DFT results

BaTlAs(11-20) (space group P3m1), 9.2 Å thick by HISS+SOC -> ionization energy 3.7 eV
MnAuO3(100) (space group P21/m), 4.4 Å thick by hybrid DFT (HSE06) (remark: not the ground state) -> ionization energy 7.8 eV
Sr2CuOsO6 (space group I4/m), (100) surface, 5.3 Å film by hybrid DFT (HSE06) -> ionization energy 5.4 eV
Cs3CoH6(110) (space group Fm-3m), 12.4 Å thick by MS-B86bl -> ionization energy 2.3 eV
In3Ga2P3Sb2(010) (space group Cm), 8.4 Å thick by DFT (r2SCAN) -> ionization energy 5.2 eV
MgAg2SiS4(100) (space group I-42m), 11.0 Å thick by hybrid DFT (HSE06) -> ionization energy 7.0 eV
KO3Br(11-20) (space group R3m), 5.9 Å thick by DFT (PBEsol) -> ionization energy 6.7 eV
Rb2CaSn2Se4(100) (space group C2/m), 7.7 Å thick by LAK -> ionization energy 4.7 eV
Hf2N2O (space group C2/m), (100) surface, 4.4 Å film by DFT (r2SCAN) -> ionization energy 5.0 eV
Mg2AgInS4(010) (space group Cm), 8.1 Å thick by AM05 -> ionization energy 5.6 eV
ordered Cd0.5Hg0.5Te(110) (space group I-42d), 11.5 Å thick by DFT (r2SCAN) -> ionization energy 5.3 eV
MgZn3Te4 (space group P3m1), (11-20) surface, 6.5 Å film by DFT (r2SCAN) -> ionization energy 5.8 eV
delafossite ScAgO2 (space group R-3m), (11-20) surface, 4.8 Å film by hybrid DFT (HSE06) -> ionization energy 5.4 eV
gallium tantalate(010) (space group Pna21), 4.6 Å thick by hybrid DFT (HSE06) -> ionization energy 9.2 eV
RbMnVBr6(11-20) (space group P312), 6.7 Å thick by DFT (PBEsol) -> ionization energy 5.5 eV
MgCd3S3Se(010) (space group Cm), 4.1 Å thick by DFT (PBEsol) -> ionization energy 6.1 eV